DFT-r2SCAN predicts that RbSrBr₃ (Cmcm, #63) has a bulk elastic modulus of 17 GPa.
DFT-r2SCAN predicts that NaCu₂O₂ (Pnma, #62) has a modulus of elasticity in shear of 36 GPa and a Young's modulus of 93 GPa.